Computed values

According to DD-PBE0, N on O's site in amorphous In-Ga-Zn oxide (In:Ga:Zn = 2:1:1) (mean over sites) (remark: a learned potential made the glass; not checked against measurements, and a related check on crystals missed) has a (1+/1-) transition level below the conduction band of 1.12 eV and a (1+/1-) transition level above the valence band of 2.06 eV. At the r2SCAN+rVV10 level, Si₀.₅Ge₀.₅(100)-(2×1) with one H on each dimer atom, after exchanging 1.6 H per nm² for Cl (simulation cell with a 1.23 nm² cross-section parallel to the surface) (remark: one random arrangement of the alloy) shows a mean Bader charge before modification of surface Si bonded to 1 Cl of the added atoms of 0.91 e, a mean atoms-in-molecules (AIM) Bader charge after the modification for surface Si having 1 added Cl in its coordination shell of 0.89 e, an average length of intact back bonds to Ge and Si before modification, for surface Si that bonds to 1 added Cl of 2.400 Å and a post-modification mean length of intact back-bonds to Ge and Si at surface Si sites with 1 added Cl of 2.401 Å. According to r2SCAN+rVV10, an isolated Mo adatom on a pseudomorphic Ti monolayer on Ta(110) (remark: not checked against measurements; the program warned about an electronic state; the added element's arrangement is assumed) has a minimum activation energy for surface diffusion by hopping of 0.322 eV and a surface exchange barrier of 0.791 eV. According to HSE06 ΔSCF on r2SCAN+rVV10 geometries, a C atom (bonded to 2 H, C and Ga, and to Hf of the surface) of intact adsorbed GaEt3 on bare monoclinic-phase HfO₂ (1̄11) substrate (adsorbate coverage of 0.76 per nm²) (remark: not checked against measurements) has a core-level C 1s binding-energy shift (relative to C bonded to 2 H, C and Ga in gaseous GaEt3) of -0.74 eV. According to r2SCAN on r2SCAN+rVV10 geometries, a surface Mo atom (bonded to O and 10 Mo, and to N of the adsorbate; 1.0 Å below the adsorbate-free surface's top heavy atom) beside intact adsorbed 1,2,4-triazole on p(2×1)-O/Mo(110) (0.5 ML, threefold hollow) (adsorbate coverage of 0.89 per nm²) has a ground-state Bader charge of Mo of 0.56 e and a Bader charge on Mo in the core-hole state, including the charge of the hole of 0.13 e. According to r2SCAN+rVV10, an O atom (bonded to H and C, and to Zr of the surface; donating an H bond to O) of intact adsorbed MeOH on bare monoclinic-phase ZrO₂ (1̄11) substrate (adsorbate coverage of 0.75 per nm²) has a bond length d(O-H) of 1.04 Å, a bond length d(O-C) of 1.43 Å, an O–Zr bond length to the surface of 2.26 Å, a H···acceptor distance of the hydrogen bond donated to O of 1.50 Å and a vertical position with respect to the top non-H surface atom prior to adsorption of 0.7 Å. According to rev-vdW-DF2, H2 adsorbed on Ru(10-15) precovered with 8.9 O per nm² (1.35 nm² cell) (remark: this method missed its lab check on clean surfaces; it may split as it lands; the search may have missed a lower arrangement of the layer) has a ΔE_ads relative to the clean surface (positive = weaker adsorption) of 0.40 eV. According to B2GP-PLYP-D3(BJ)//ωB97X-D3(BJ), Fe–Br bond scission on electron attachment to gas-phase FeBr giving Fe⁻ and neutral Br (remark: not checked against measurements; includes a large, rough spin-orbit shift; a ground state's spin is unsure) has a reaction threshold energy from thermochemistry at 0 K of 2.74 eV. According to r²SCAN, substitutional Ga on the Si site at the C core of the basal 90° Shockley partial dislocation in hexagonal SiC in P6₃mc (4H polytype, Burgers vector 1/3⟨1-100⟩, line along ⟨11-20⟩, glide plane (0001), core structure: glide set, with the double-period reconstruction, one defect per 12.3 Å of line) (remark: this method missed its lab check in Si) has a segregation energy to the dislocation for charge state -1, sign chosen so that positive means attraction of 0.50 eV and a segregation energy to the dislocation for charge state 0, sign chosen so that positive means attraction of 0.72 eV. According to ωB97X-D3(BJ), gaseous BMe(NMe2)⁺ (singlet, cation of: (dimethylamido)(methyl)boron) has a B–C distance (center to ligand) of 1.503 Å, a r(B-N) of 1.318 Å and a C–B–N interatomic angle of 179 deg. According to r2SCAN on HSE06 geometries, a Zn_Si center in β-Si₃N₄ (charge -1, spin 1/2, about Cs symmetry, nucleus: N with 3 Si at 1.72 to 1.74 Å, 2.77 Å from the atom with the most spin, mean of 2 alike) (remark: in a test radical the isotropic part was over 25% off the all-electron value) has a ¹⁴N Fermi contact hyperfine constant of 1.19 MHz and a ¹⁴N dipolar HFCC A_dip (A∥ = A_iso + 2A_dip) of 1.31 MHz. At the PBEsol ΔSCF on r2SCAN+rVV10 geometries level, a Cl atom (bonded to Ga of the surface) of the adsorbed product of the step HfCl4 → HfCl3* + Cl* on pristine GaAs(110) (adsorbate coverage of 0.74 per nm²) (remark: not checked against measurements; the product may have lower forms) shows an EB(Cl 2p3/2) − EB(Cl 2p3/2, Cl bonded to Hf in HfCl₄ gas) of -3.25 eV.